Computed values

boundary diffusion of Pd in hcp Ru along the (10-12)[1-210] symmetric tilt boundary by GGA-PBEsol (remark: the same calculation in r2SCAN missed its lab check) => activation energy for diffusion along [1-210] (including any defect formation energy) 4.12 eV, activation energy for diffusion along [10-1-1] (including any defect formation energy) 4.48 eV, minimum activation energy over directions, referenced to bulk diffusion -1.17 eV, activation energy in the easiest direction minus the bulk value, plus the segregation energy -1.47 eV
α-Al2O3 (R-3c), C on Al's site next to Hf on Al's site, charge +1, spin 1/2, about C3 symmetry, nucleus: Al with 6 O at 1.77 to 2.21 Å, 3.0 Å from the atom with the most spin, mean of 3 alike by r2SCAN on HSE06 geometries (remark: this charge is never the stable one; the isotropic part lacks core polarization) => a_iso(²⁷Al) 6.76 MHz, ²⁷Al anisotropic hyperfine constant b (A∥ = a + 2b) 1.13 MHz
amorphous Ga2O3 (a-Ga2O3), O atom (bonded to 3 Ga; 3.11 Å from the defect) at interstitial H (charge -1; as a hydroxyl; nearest metals Ga at 2.5 Å, Ga at 2.5 Å, Ga at 2.8 Å, Ga at 2.9 Å and Ga at 3.1 Å) by LAK on r2SCAN geometries (remark: such values missed their lab check; a learned potential made the glass; metals trap two of the electrons) => ¹⁷O quadrupole coupling constant (C_Q) 4.79 MHz
Si(100)-(2×1), with one F on each dimer atom, one impact of a neutral 5 eV F atom, incident along the normal, on a line that passes 1.31 Å from Si 2.5 Å below the top and 0.63 Å from Si 3.9 Å below the top, slab at 0 K by r2SCAN meta-GGA (remark: not checked against measurements; one trajectory, not a mean) => net energy change after the F impact: relaxed slab with the F plus whatever left it at rest, minus pristine slab plus free F -2.13 eV
RuAl (Pm-3m), randomly placed In atoms on Ru sites, 11.8 per 100 lattice sites, or 24% of the Ru sites by r2SCAN on PBEsol geometries => density of states at the Fermi level 0.30 states/(eV atom)
HfZrO4 (Pc), C on O's site next to W on Hf's site, polar orthorhombic phase, Hf and Zr in alternate (001) planes, charge -1, spin 1/2, on the O site with 1 Hf and 2 Zr at a mean 2.11 Å, about C1 symmetry, nucleus: C with 1 W at 1.79 Å and 2 Zr at 2.15 to 2.22 Å, part of the defect, 1.79 Å from the atom with the most spin by PBEsol on HSE06 geometries => isotropic HFCC for ¹³C -9.94 MHz, ¹³C anisotropic hyperfine parameter b (A∥ = a + 2b) 3.08 MHz, N↑ − N↓ in the atom's Voronoi cell -0.032 electrons
amorphous multicomponent oxide with In, Ga and Zn cations in a mole ratio of 2:1:3, O atom (bonded to 2 Ga and 1 Zn at 1.83 to 2.14 Å), defect-free, quenched sample 3 by HSE06 on r2SCAN geometries (remark: such values missed their lab check; a learned potential made the glass) => ¹⁷O quadrupole coupling constant (C_Q) 3.44 MHz
bare C54-TiSi2(001), recoil ejection of Si from the surface, kick along the outward normal to the Si atom, which has 4 Si-Ti and 3 Si-Si bonds to the surface and is outermost, 1.57 nm² cell at 0 K by r2SCAN molecular dynamics (remark: not checked against measurements) => outward kinetic energy of escaped silicon (estimated, 5.949 eV recoil) 0.07 eV, outward kinetic energy of escaped silicon (estimated, 7.888 eV recoil) 2.24 eV
As solute at the Σ17 (530)[001] symmetrical tilt GB in bcc Mo, one solute atom per 0.87 nm² by GGA-PBEsol (remark: the same calculation in r2SCAN missed its lab check) => lowest segregation energy, referenced to a substitutional site in bulk Mo (negative values favour segregation) -0.86 eV
HfO2 on InGa3Zn2O8 (both amorphous), O atom (bonded to 3 Hf at 2.02 to 2.29 Å; 2.1 Å from the defect's centre; 5.6 Å into the amorphous HfO2 from the other interface) at an O vacancy (charge +2; 5.8 Å into the amorphous HfO2 from the interface) in a stack by PBEsol ΔSCF on HSE06 geometries (remark: atoms' shifts narrowly missed their lab check; one small model of the interface) => O 1s CLS vs. the same atom with the defect absent 0.51 eV, initial-state contribution to the O 1s core-level shift relative to the same atom without the defect 0.54 eV, screening part of the defect-induced O 1s core-level shift (same atom, with vs. without the defect) -0.03 eV
bare rutile SnO2(110), ordered monolayer of the alcohol C10H5F17O (R-OH → RO* + H*, R = 1H,1H,2H,2H-perfluorodecyl, H* on a surface anion), 1.86 molecules per nm², 2 per cell by optB88-vdW on rev-vdW-DF2 geometries (remark: not checked against measurements; sensitive to the slab's thickness) => energy change per molecule on reaction of the gas with the uncoated surface (negative if energy is released) -3.06 eV
attack of aqueous OH⁻ that breaks the Si–Si bond of the Si cluster model Si(OH)3-Si(OH)3, 3 further explicit waters, etchant at 1 mol/L, associative path by ωB97M-V/SMD//B3LYP-D4 (remark: this method missed its lab check) => relative Gibbs energy of the post-reaction complex (25 °C, separated reactants as zero) -161.2 kJ/mol
SiO2/Si0.75Ge0.25(001) stack with the Si0.75Ge0.25 coherently strained to silicon, Si atom (bonded to 1 H at 1.48 Å, 2 O at 1.63 to 1.64 Å and 1 Si at 2.36 Å; bonded to the added H; 0.1 Å into the Si0.75Ge0.25 from the interface) at interstitial H (charge 0; spin moment 1 μB; 0.9 Å into the amorphous SiO2 from the interface) in a stack by PBEsol ΔSCF on HSE06 geometries (remark: atoms' shifts narrowly missed their lab check; one small model of the interface; the alloy is an ordered stand-in; the mean of any spin-split line; the frozen core made Si's shifts 12% too large in test molecules) => Si 2p CLS vs. the same atom with the defect absent 0.11 eV
SiO2 on polar GaN surfaces, Ga atom (bonded to 3 N at 1.98 to 2.02 Å; 3.0 Å from the defect's centre; 0.6 Å into the GaN from the interface at the Ga face (0001) of GaN) at an O vacancy with added F (charge 0; spin moment 1 μB; 1.0 Å into the amorphous SiO2 from the interface at the Ga face (0001) of GaN) in a stack by PBEsol ΔSCF on HSE06 geometries (remark: atoms' shifts narrowly missed their lab check; one small model of the interface; the mean of any spin-split line) => Ga 2p binding energy shift referenced to the average in the interior of defect-free GaN -0.22 eV
clean InN(0001)-(2×2) with In adatoms, reaction C3H8(g) → CH(CH3)2* + H* (dissociative adsorption; CH(CH3)2 goes to the In adatom and H to the In rest atom) at an adatom and the nearest rest atom (bare In and bare In), 1.30 nm² cell by HSE06-D3(BJ)//r2SCAN+rVV10 (remark: r2SCAN+rVV10 missed its lab check on barriers; its electronic state is in doubt; the path was followed in a higher electronic state; the surface has already gained unpaired spins) => E_a from the adsorbed state 1.88 eV, energetic span of the reaction path (largest rise from any state to a later one) 1.88 eV
IrSi (Pnma), Al migration by the interstitial mechanism, axes b < a < c by PBEsol on r2SCAN geometries (remark: not checked against measurements) => migration energy along [010] 0.38 eV, in-plane migration barrier, (100) plane 0.78 eV, migration barrier in all three dimensions 1.39 eV, dissolution energy of Al at the rate-limiting saddle point (reference: bulk aluminum) 1.87 eV
non-crystalline In-Ga oxide of metal composition In:Ga = 1:5, Ga atom (with a share of the trapped electrons; neighbours O at 1.89, 1.90 and 2.03 Å; nearest metal In at 2.62 Å; 2.48 Å from the defect) at interstitial H (charge -1; as a hydroxyl; nearest metals Ga at 2.5 Å, Ga at 2.5 Å, Ga at 2.6 Å, Ga at 2.6 Å and Ga at 3.0 Å) by HSE06 ΔSCF on r2SCAN geometries (remark: not checked against measurements; a learned potential made the glass; metals trap two of the electrons, and in HSE06 such forms are almost never as stable as charge +1; without the cell's charged background, about 0.2 eV higher per unit of positive charge) => XPS chemical shift ΔE_b of the Ga 2p level relative to its mean in the defect-free film -0.62 eV
single adatom of Mo on Al(111) with one quarter of its top-layer sites taken by Bi by r2SCAN+rVV10 (remark: this method missed its lab check on metal adatoms; a lower site may have been missed; the adatom is metastable, as it's lower once it enters or rearranges the surface; the adatom is partly embedded, or the surface buckles under it; the added element's arrangement is assumed) => adsorption energy relative to the free atom (negative = bound) -3.813 eV
gaseous CrS, name: chromium monosulfide by G0W0@ωB97X-D3(BJ)//ωB97X-D3(BJ) (remark: not checked against measurements; spin-contaminated) => vertical ionization energy from occupied level 1 (counted from the HOMO, degenerate levels as one) 7.5 eV, vertical ionization energy from occupied level 2 (counted from the HOMO, degenerate levels as one) 8.2 eV, vertical ionization energy from occupied level 3 (counted from the HOMO, degenerate levels as one) 8.8 eV, vertical ionization energy from occupied level 4 (counted from the HOMO, degenerate levels as one) 9.0 eV, vertical ionization energy from occupied level 5 (counted from the HOMO, degenerate levels as one) 9.1 eV, vertical ionization energy from occupied level 6 (counted from the HOMO, degenerate levels as one) 9.6 eV
CaNiIn4 (Cmcm) by HSE06 hybrid DFT (remark: not checked against measurements) => spin-summed Fermi surface area 19.2 Å⁻², average Fermi velocity 10.0 ×10⁵ m/s, density of states at the Fermi level 0.290 states/(eV atom)
Ti2AlC (P63/mmc), one F atom captured by the Al monovacancy, F next to 3 Ti by r2SCAN meta-GGA => Bader charge on F -0.84 e, QTAIM atomic basin volume of F 12.2 Å^3
monoclinic hafnium oxide, Ti_Hf–Si_Hf center, charge 0 by r2SCAN meta-GGA => Bader atomic charge at a single Hf site (distance to defect centre: 4.2 Å) 2.65 e, Bader atomic charge at a single O site (distance to defect centre: 4.3 Å) -1.32 e, Bader atomic charge at a single Hf site (distance to defect centre: 5.1 Å) 2.65 e
reaction WOCl4* + Si* → WOCl3* + SiCl* on Si-terminated tetragonal WSi2(112) precovered with 12.1 O per nm², 1.24 nm² cell by rev-vdW-DF2 (remark: the barrier may be far too high, as the path may not begin at the reactant's lowest pose; the surface itself rearranges; the layer rearranges into a higher form than its reference, and a lower one may exist; may include a further rebuilding of the surface; a lower path may have been missed) => W-Cl bond length in the transition state (breaking bond) 3.21 angstrom, Cl-Si bond length in the transition state (forming bond) 2.15 angstrom, ν_imag of the transition state (magnitude, slab frozen) 70 cm⁻¹, q_Bader(ads) at the TS -0.86 e, zero-point energy correction to the forward activation energy -0.01 eV
β-silicon nitride, Va_N–P_Si center, on the N site with 3 Si neighbours at a mean 1.74 Å, net spin 1 μB at charge +1 and 0 μB at charge 0 by DD-r2SCAN (remark: one charge is never the lowest (negative U); such values missed their lab check) => luminescence band width at 0 K for capture of an electron by the defect with charge +1 0.61 eV, free-to-bound emission linewidth at 0 K (hole capture in charge state 0) 0.56 eV
polar orthorhombic Hf0.5Zr0.5O2 (space group Pca2_1) with 3.12% of the cations replaced by Sr and 3.12% by W, stress-free, one quasi-random Hf15Zr15SrWO64 cell, uniform polarization reversal with the polar and spacer layers swapping roles by HSE06 on r2SCAN+rVV10 geometries (remark: not checked against measurements) => barrier height for polarization switching 42.9 meV per formula unit
the aqueous cleavage of the Ti-O bond of Ti(OH)3-OTi(OH)3 (a cluster model of TiO2) by HBr, 3 further explicit waters, etchant at 1 mol/L, its parts already together, a path on which the metal first binds the new group by ωB97M-V/SMD//B3LYP-D4 (remark: this method missed its lab check; no saddle was found, so a constrained structure stands in for it; includes the metal's uptake of water; the metal may hold too few waters; forms with a further bridge, which can be much lower, were left out) => Gibbs free energy change ΔG on going from the separated reactants to the second TS (Ti–O scission) at 25 °C 16.3 kJ/mol
tin interstitial in amorphous SiBCN with 8% hydrogen, mean over cells' lowest sites by DD-PBE0 on r2SCAN geometries (remark: not checked against measurements; the glass is a bond-switching model; the guest binds to a flaw of the glass in some cells; a charge between them is left out, as it didn't stay on the guest) => (+4/+2) level relative to the valence band maximum 0.53 eV, (+2/0) level relative to the valence band maximum 1.56 eV
non-crystalline Ga-Zn oxide of metal composition Ga:Zn = 2:1, O atom (bonded to 3 Ga; to 3 Ga and 1 Zn without the defect; 3.50 Å from the defect) at an O vacancy (charge +2; the missing O was bonded to 3 Ga; nearest metals Ga at 2.5 Å, Ga at 3.3 Å, Zn at 3.3 Å, Zn at 3.4 Å and Ga at 3.5 Å) by HSE06 on r2SCAN geometries (remark: such values missed their lab check; a learned potential made the glass; includes a lasting rearrangement of the glass) => ¹⁷O quadrupole coupling constant (C_Q) 4.71 MHz
Rh interstitial in a-HfAl2O5, charge +1, mean over cells by DD-PBE0 on r2SCAN geometries (remark: not checked against measurements; a learned potential made the glass; may be too low, as a lower state was found; a lower path may be missing) => overall barrier to travel 10 Å from the most stable position 2.70 eV
P-doped silica glass (PSG, atomic P/Si = 1/8, Si32P4O74 supercell), reaction P=O + HCl → P(Cl)-OH of one molecule with one P=O bond, at one 1.45 Å bond picked as typical, with the attacked P bonded to O at 1.45, O at 1.57, O at 1.57 and O at 1.58 Å, and the double bond's O to 1 P by r2SCAN on r2SCAN+rVV10 geometries (remark: the same calculation in r2SCAN+rVV10 missed its lab check on reaction energies; the glass is a bond-switching model) => reaction energy ΔE referenced to the isolated molecule and the bare glass, negative if favorable 1.01 eV
C (Fd-3m), Be on C's site next to interstitial H, charge 0, spin 1/2, about Cs symmetry, nucleus: C with 4 C at 1.53 to 1.55 Å, 2.42 Å from the atom with the most spin, mean of 2 alike by r2SCAN on HSE06 geometries (remark: probably depends on the cell's size) => N↑ − N↓ in the atom's Voronoi cell 0.030 electrons
amorphous Al2O3 on amorphous InGaZn4O7, O atom (bonded to 2 Al at 1.85 to 1.98 Å and 2 Zn at 2.03 to 2.05 Å; 2.2 Å from the defect's centre; 0.3 Å into the amorphous Al2O3 from the interface) at an O vacancy (charge +2; 0.1 Å into the amorphous Al2O3 from the interface) in a stack by HSE06 hybrid DFT (remark: one small model of the interface; includes a wider rearrangement of the stack) => oxygen partial atomic charge (IAO scheme, ground state) -1.07 e